Calculated properties

formula	symmetry	system	theory	remark	principal ¹³⁹La hyperfine coupling of smallest magnitude [MHz]	principal ¹³⁹La hyperfine coupling of second-largest magnitude [MHz]	largest-magnitude principal value of the ¹³⁹La hyperfine tensor [MHz]
hexagonal lanthanum(III) oxide	P3̄m1	F incorporated on the O sublattice (F(O)), charge 0, spin 1/2, on the O site with 6 La at a mean 2.73 Å, about C3v symmetry, nucleus: La with 7 O at 2.33 to 2.75 Å, 3.86 Å from the atom with the most spin, mean of 3 alike	DFT-HSE06	hardly checked against measurements for such a metal; this charge is never the stable one; the defect's images may have set the spin's place; the orbital term is left out, and may be large; the isotropic part lacks core polarization	14.8	15.4	16.1